Formula & Space group & System & Theory & Remark & Result & observed \\
\hline
alpha-Mg$_2$C$_3$ & - & (100)-oriented surface, 10.5 Å film & HSE06 & - & calculated lowest direct band-gap energy E$_{dir}$ 2.182 eV & - \\
CoPS & Pmn21 & - & HSE06 & - & calculated lowest direct band-gap energy E$_{dir}$ 1.899 eV & - \\
BaAs3 & P21/c & - & EV93 & - & calculated lowest direct band-gap energy E$_{dir}$ 1.531 eV & - \\
trigonal TlGeSbBr$_6$ & P312, trigonal & (11$\bar{2}$0)-oriented surface, 10.7 Å film & HSE06 & doubtful: the cells may differ in a second way, such as a distortion that only some of them made, so their differences needn't come from the stated change & calculated lowest direct band-gap energy E$_{dir}$ 3.076 eV & - \\
monoclinic magnesium cadmium chloride (MgCd$_2$Cl$_6$) & C2/m, monoclinic & freestanding sheet, 1 layer & rVV10 & - & calculated lowest direct band-gap energy E$_{dir}$ 3.924 eV & - \\
rhombohedral MgSnSi$_2$O$_6$ & R3, rhombohedral & - & HSEsol & - & calculated lowest direct band-gap energy E$_{dir}$ 4.210 eV; reciprocal of the direction-averaged inverse hole effective mass 1.331 m0 & - \\
InSeO3F & #2 & (001) surface, 6.5 Å thick layer & HSE06 & - & calculated lowest direct band-gap energy E$_{dir}$ 5.198 eV & - \\
AgOF & C2/m & (010) surface, 9.6 Å film & r²SCAN & - & calculated lowest direct band-gap energy E$_{dir}$ 0.379 eV & - \\
ScCuOS & R-3m & (11-20) surface, 3.6 Å film & r2SCAN+rVV10 & - & calculated lowest direct band-gap energy E$_{dir}$ 1.503 eV & - \\
orthorhombic Al$_2$BAs$_3$ & Imm2, orthorhombic & (010)-oriented surface, 22.8 Å film & HSE06 & - & calculated lowest direct band-gap energy E$_{dir}$ 1.500 eV & - \\
rhombohedral lithium zinc nitride (Li$_4$ZnN$_2$) & R$\bar{3}$m, rhombohedral & - & GW (G0W0@PBEsol) & - & calculated lowest direct band-gap energy E$_{dir}$ 3.040 eV & - \\
rhombohedral ordered Mg$_{0.8}$Zn$_{0.2}$Se & R3m, rhombohedral & (11$\bar{2}$0)-oriented surface, 8.3 Å film & N12-SX & - & calculated lowest direct band-gap energy E$_{dir}$ 3.606 eV & - \\
Al5P2AsSb2 & Imm2 & (100) surface, 6.1 Å film & HSE06 & - & calculated lowest direct band-gap energy E$_{dir}$ 0.885 eV & - \\
orthorhombic CuPS & Pnma, orthorhombic & - & HSE06 & doubtful & calculated lowest direct band-gap energy E$_{dir}$ 0.722 eV & - \\
orthorhombic Mg$_2$SiO$_4$ & Fddd, orthorhombic & (010)-oriented surface, 9.3 Å film & r²SCAN & - & calculated lowest direct band-gap energy E$_{dir}$ 4.504 eV & bulk Mg2SiO4 (forsterite, Pnma): band gap 8.8 eV \\
tetragonal Ra$_2$TeF$_2$ & I4/mmm, tetragonal & (100)-oriented surface, 4.4 Å film & HSE12s & - & calculated lowest direct band-gap energy E$_{dir}$ 2.238 eV & - \\
MgIn2Se4 & I-42m & - & HSE12 & - & calculated lowest direct band-gap energy E$_{dir}$ 2.304 eV & - \\
tetragonal SrSnS$_2$F & P4/nmm, tetragonal & (100)-oriented surface, 7.8 Å film & HSE06 & - & calculated lowest direct band-gap energy E$_{dir}$ 1.881 eV & - \\
monoclinic Pb$_2$SeO$_4$F$_2$ & C2/c, monoclinic & (001)-oriented surface, 8.3 Å film & HISS & - & calculated lowest direct band-gap energy E$_{dir}$ 5.964 eV & - \\
Sb4S2SeTe3 & Cm & - & HSE06+D3(BJ) & - & calculated lowest direct band-gap energy E$_{dir}$ 0.764 eV; reciprocal of the direction-averaged inverse hole effective mass 0.612 m0 & - \\
orthorhombic IrAsTe & Pca2$_1$, orthorhombic & - & HSE06 & - & calculated lowest direct band-gap energy E$_{dir}$ 1.933 eV & - \\
tetragonal ordered PbSnS$_{1.5}$Se$_{0.5}$ & P4mm, tetragonal & (110)-oriented surface, 11.7 Å film & HSE06 & - & calculated lowest direct band-gap energy E$_{dir}$ 1.817 eV & - \\
orthorhombic thallium tantalum selenide (TlTaSe$_3$) & Pnma, orthorhombic & (001)-oriented surface, 7.4 Å film & HISS & - & calculated lowest direct band-gap energy E$_{dir}$ 1.489 eV & - \\
orthorhombic LiCaBi intermetallic & Pnma, orthorhombic & (100)-oriented surface, 7.7 Å film & HSE06 & - & calculated lowest direct band-gap energy E$_{dir}$ 0.959 eV & - \\
Cd2Hg3Te5 & Imm2 & (100) surface, 4.6 Å film & r²SCAN & - & calculated lowest direct band-gap energy E$_{dir}$ 1.829 eV & - \\
MgHgTe2 & P3m1 & - & r²SCAN & - & calculated lowest direct band-gap energy E$_{dir}$ 0.608 eV & - \\
rhombohedral magnesium tin telluride (MgSn$_4$Te$_5$) & R$\bar{3}$m, rhombohedral & (11$\bar{2}$0)-oriented surface, 6.6 Å film & HSE06 & - & calculated lowest direct band-gap energy E$_{dir}$ 0.332 eV & - \\
monoclinic AsS$_2$ & C2, monoclinic & freestanding sheet, 3 layers & HISS & - & calculated lowest direct band-gap energy E$_{dir}$ 3.614 eV; reciprocal of the direction-averaged inverse hole effective mass 0.581 m0 & - \\
orthorhombic perovskite LuCoO$_3$ & - & - & HSE06 & - & calculated lowest direct band-gap energy E$_{dir}$ 3.225 eV & - \\
monoclinic mercury zinc telluride (Hg$_2$ZnTe$_3$) & Cc, monoclinic & (010)-oriented surface, 20.3 Å film & HSE06 & - & calculated lowest direct band-gap energy E$_{dir}$ 1.058 eV & - \\
trigonal ordered YCuGe$_{0.5}$Sn$_{0.5}$ & P3m1, trigonal & (11$\bar{2}$0)-oriented surface, 4.4 Å film & HISS & - & calculated lowest direct band-gap energy E$_{dir}$ 0.420 eV & - \\
Mg2Cd2HgTe5 & Imm2 & - & MS0 & - & calculated lowest direct band-gap energy E$_{dir}$ 1.291 eV & - \\